{"compound": "RbCdInBr₆", "space_group": "P312", "method": "PBEsol", "formation energy [eV per atom]": -1.20}
{"compound": "Ni6Ge2Si", "space_group": "P-62m", "method": "LDA", "remark": "doubtful: it includes the strain energy of another functional's geometry", "formation energy [eV per atom]": -0.47}
{"compound": "LiYSSe", "space_group": "R3m", "method": "r2SCAN", "formation energy [eV per atom]": -2.06}
{"compound": "LiMgPtSb", "space_group": "F4̄3m", "method": "HSE06", "formation energy [eV per atom]": -0.73}
{"compound": "GeAs₂STe₃", "space_group": "R3m", "method": "rev-vdW-DF2", "formation energy [eV per atom]": -0.15}
{"compound": "Ga5B3P8", "space_group": "R3m", "method": "r2SCAN", "formation energy [eV per atom]": -0.26}
{"compound": "CuAl2BiSe2", "space_group": "I-4m2", "method": "PBEsol", "formation energy [eV per atom]": -0.28}
{"compound": "TaNb3CN", "space_group": "Imm2", "method": "PBEsol", "formation energy [eV per atom]": -0.70}
{"compound": "Ga₄Al₂N₃As₃", "space_group": "P4̄m2", "method": "r2SCAN", "formation energy [eV per atom]": -0.38}
{"compound": "MgZr₂Ti", "space_group": "P4/mmm", "method": "PET-MAD-S 1.6 (machine-learned potential)", "formation energy [eV per atom]": 0.05}
{"compound": "CoPt₃Si₈", "space_group": "Pm3̄m", "method": "r2SCAN", "formation energy [eV per atom]": -0.44}
{"compound": "SrCu₃Ga", "space_group": "I4mm", "method": "MACE-MPA-0 (machine-learned potential)", "formation energy [eV per atom]": -0.15}
{"compound": "MgRuGa", "space_group": "Pmmm", "method": "PBEsol", "formation energy [eV per atom]": -0.19}
{"compound": "potassium nitrate (KNO₃)", "space_group": "R32", "method": "MS-B86bl", "formation energy [eV per atom]": -0.85, "observed": "KNO3 (rhomb): formation enthalpy -494.5 kJ/mol, or -1.025 eV/atom (298 K)"}
{"compound": "SrZnP", "space_group": "C2/m", "method": "SCAN", "remark": "doubtful: it includes the strain energy of another functional's geometry", "formation energy [eV per atom]": -0.85}
{"compound": "Zr₂N₂O", "space_group": "I4/mmm", "method": "LDA", "formation energy [eV per atom]": -2.45}
{"compound": "ordered CaS₀.₈Se₀.₂", "space_group": "I4/mmm", "method": "SG4", "formation energy [eV per atom]": -2.08}
{"compound": "La₂BiAs", "space_group": "R3̄m", "method": "HSE06", "remark": "doubtful: it includes the strain energy of another functional's geometry", "formation energy [eV per atom]": -1.55}
{"compound": "MgIr₄Zn₂Ga", "space_group": "P4/mmm", "method": "HSE06", "formation energy [eV per atom]": -0.41}
{"compound": "antiperovskite Mn₃HgN", "method": "PBEsol", "remark": "not the ground state", "formation energy [eV per atom]": -0.12}
{"compound": "TaTe2H", "space_group": "R3m", "method": "RPA@r2SCAN", "formation energy [eV per atom]": -0.46}
{"compound": "MgAg₅", "space_group": "P6̄2m", "method": "r2SCAN", "formation energy [eV per atom]": -0.08}
{"compound": "MgZnSi₂SbP₃", "space_group": "P1", "method": "PBEsol", "formation energy [eV per atom]": -0.23}
{"compound": "CoPdSi₄", "space_group": "R3̄m", "method": "PBEsol", "formation energy [eV per atom]": -0.45}
{"compound": "Co₂Al₃", "space_group": "P3̄m1", "method": "PBEsol", "formation energy [eV per atom]": -0.45}
{"compound": "AlSi5Mo2Ru4", "space_group": "I4/mmm", "method": "PET-OMAD-S (machine-learned potential)", "formation energy [eV per atom]": -0.58}
{"compound": "YB₂C₂", "space_group": "I4/mcm", "method": "LAK", "formation energy [eV per atom]": -0.51}
{"compound": "Ti₃MoIr₂", "space_group": "Cmmm", "method": "r2SCAN+rVV10+SOC", "formation energy [eV per atom]": -0.81}
{"compound": "RuAg", "space_group": "P3m1", "method": "SevenNet-l3i5 (machine-learned potential)", "formation energy [eV per atom]": 0.36}
{"compound": "sodium hexafluorostannate (Na₂SnF₆)", "space_group": "P3̄1m", "method": "SG4", "remark": "doubtful: it includes the strain energy of another functional's geometry", "formation energy [eV per atom]": -2.62}
{"compound": "Fe₉ZnCd₂", "space_group": "Cmmm", "method": "PBEsol", "remark": "doubtful", "formation energy [eV per atom]": 0.21}
{"compound": "Co₂Sn₂Si", "space_group": "P3̄m1", "method": "r2SCAN", "formation energy [eV per atom]": 0.05}